Simulation summary

LiTa₆Nb₁₂C₁₅S₆ (space group P31m, No. 157)
functional: DFT (r2SCAN)
elastic modulus (E): 203 GPa

Y₂Co₁₄B (space group P4₂/mnm, No. 136)
functional: DFT (r2SCAN)
calculated energy gap: 0.00 eV

lithium tellurate (space group P4₁22, No. 91)
functional: r2SCAN+rVV10
net spin moment: 0.00 μ_B/atom

BaCu₂TeSe (space group Pnma, No. 62)
functional: HSE06+D3
net spin moment: 0.00 μ_B/atom

Fe₂Cu₂Si (space group Cmcm, No. 63)
functional: DFT (r2SCAN)
maximum atomic magnetic moment μ_max: 2.87 μB
magnetization: 1.01 T
magnitude of the spin polarisation P at the Fermi energy: 11 %
energy of the lowest non-ferromagnetic order relative to the ferromagnetic state: 21 meV per magnetic atom

ThNiSn (space group F4̄3m, No. 216)
functional: r2SCANh
calculated energy gap: 0.79 eV

Be₂HfZrTe₂ (space group P2₁/m, No. 11)
functional: r2SCAN+rVV10
calculated energy gap: 0.00 eV

La₂Sc₂Sn₂O (space group I4/mmm, No. 139)
functional: DFT (r2SCAN)
maximum atomic magnetic moment μ_max: 0.19 μB
magnetization: 0.12 T
magnitude of the spin polarisation P at the Fermi energy: 34 %
energy of the lowest non-ferromagnetic order relative to the ferromagnetic state: 11 meV per magnetic atom

Zn₄In₆Se₁₃(110) slab (space group I4̄3m, No. 217)
functional: DFT (r2SCAN)
remark: perhaps lowered by a distortion
specific surface energy: 0.19 J/m2

BiIn₃O₆ (space group Ia3̄, No. 206)
functional: hybrid DFT (HSE06)
calculated minimum direct energy gap: 2.61 eV
calculated Eg (with SOC): 2.59 eV

Ta7Pb2C6 (space group P-3m1)
functional: DFT (r2SCAN)
ρ: 13.63 g/cm^3
E_hull (compound itself excluded from the hull): 81 meV/atom
crystal binding energy relative to isolated atoms: 7.67 eV per atom
density of states at the Fermi energy: 0.29 per eV per atom

(CO₂)(SO₂F₂) (space group P4̄2₁m, No. 113)
functional: r2SCAN+rVV10
shear modulus: 7 GPa
elastic modulus (E): 17 GPa

BaNdFeO4 (space group Pnma), (110) surface
functional: r2SCAN+U
specific surface energy: 1.11 J/m2

CeCo₃B₂ (space group P6/mmm, No. 191)
functional: DFT (r2SCAN)
shear modulus: 125 GPa
elastic modulus (E): 311 GPa

thortveitite-type Sc2Ge2O7 (space group C2/m)
functional: DFT (r2SCAN)
shear modulus: 61 GPa
elastic modulus (E): 161 GPa

Li₂CuSnBS₅ (space group C222₁, No. 20), Ni-for-Cu substitution (NiCu)
functional: r2SCAN, against HSE06's band edges
donor level below the CBM: 1.89 eV
acceptor level above the VBM: 2.18 eV
ionisation energy of the defect's deepest level with respect to the closer band edge: 0.64 eV
defect PL peak position: 1.68 eV
classical energy barrier to non-radiative capture at the defect: 3.30 eV

Be₅SeS₄ (space group R3m, No. 160), Br-for-S substitution (BrS)
functional: the study of a defect in HSE06 (with r2SCAN's lattice and size correction)
Br donor level below the conduction band minimum (HSE06): 0.60 eV
defect acceptor ionization energy EA − EV calculated with HSE06: 3.21 eV
HSE06 energy separation between the deepest defect level and the nearest band edge: 0.60 eV

Cs3BiV2O8 (space group P-3m1)
functional: DFT (r2SCAN)
net spin moment: 0.00 μ_B/atom

Y₃Zr₄O₁₂F (space group R3, No. 146)
functional: hybrid DFT (HSE06)
formation enthalpy: -3.71 eV per atom

Ti₁₃Se₈S₁₈ (space group P3̄m1, No. 164)
functional: r2SCAN+rVV10
shear modulus: 27 GPa
elastic modulus (E): 66 GPa

Mg₅Rh₄Hg₂(001) slab (space group I4/mmm, No. 139)
functional: RPBE
remark: relaxed again to a c axis 10% longer than its try's
Ead of Cl using RPBE: -0.05 eV

ZrIn (space group P4/mmm, No. 123)
functional: DFT (r2SCAN)
average energy of a set of vacancies: 1.62 eV

AgCdZnAlS₄ (space group I4̄, No. 82)
functional: r2SCAN+rVV10
shear modulus: 22 GPa
elastic modulus (E): 61 GPa

BaSrScGaSnO₃(001) slab (space group P4/nmm, No. 129)
functional: DFT (r2SCAN)
specific surface energy: 0.62 J/m2